Computed values

amorphous form of InGaZnO4, O atom (neighbours Ga at 1.90 Å (which has 4 O), Ga at 1.91 Å (4 O), Zn at 2.06 Å (4 O); 2.42 Å from the defect) at interstitial H (charge 0; as H on metal; nearest metals Zn at 1.6 Å, In at 2.0 Å, Zn at 2.5 Å, Zn at 2.7 Å and Ga at 3.0 Å) by LAK on r2SCAN geometries (remark: a learned potential made the glass; the structure isn't a minimum in HSE06; this form is never the stable one in HSE06) → ¹⁷O isotropic hyperfine coupling constant -35.7 MHz, ¹⁷O hyperfine principal value (smallest in magnitude) -15.7 MHz, ¹⁷O hyperfine coupling Ayy (intermediate-magnitude principal value) -15.8 MHz, ¹⁷O HFC tensor principal value of greatest magnitude -75.5 MHz